Simulation summary

Within DFT (PBEsol), CuAgGeS3 [Cm] (-0.75% (001) biaxial strain) is found to have a ΔE vs. the undeformed cell of 0.636 meV/atom and an average in-plane stress (σ_xx + σ_yy)/2 (tensile > 0) of -0.628 GPa.